Calculated properties

compound; symmetry; case; functional; ionization potential [eV]
ferruccite (NaBF4); -; (001) surface, 13.7 Å thick layer; PBE; 9.2
YAlN2; P3m1; (11-20) surface, 5.2 Å film; PBE; 3.7